* CrTiAsO6 in P-31c, No. 163: r2SCAN+U magnetization M 0.00 μB per atom
* Hf3Pd7 in C2/m, No. 12: r²SCAN product of resistivity and electron mean free path along the least favourable axis 70.4 ×10⁻¹⁶ Ω m²
* Ca6Ag5Si in Cmmm, No. 65: r²SCAN Ca-3d N(E_F) per eV per Ca atom 0.51, Ag-4d N(E_F) per eV per Ag atom 0.027, Si-3p N(E_F) per eV per Si atom 0.39
* Ti4ZnSnN2 in P-6m2: r²SCAN product of resistivity and electron mean free path along the least favourable axis 35.4 ×10⁻¹⁶ Ω m²
* CoMn2SiO4 in Cm, No. 8: r2SCAN+U calculated band gap 0.74 eV
* Ag5SiS4 in Pmmn, No. 59: r²SCAN ΔE_f -0.23 eV per atom
* BaNiGa4 in Pmma, No. 51: r²SCAN volume per atom 20.4 A^3/atom
* Mg2Ni2RhZn5 in P4/mbm, No. 127: r²SCAN R(450 nm) 43 %, R(550 nm) 52 %, R(633 nm) 53 %, R(650 nm) 53 %